Crystal & Space group & Method & Incompressibility [GPa] \\
\hline
WRe3C2 & P63/mmc & DFT (r2SCAN) & 406 \\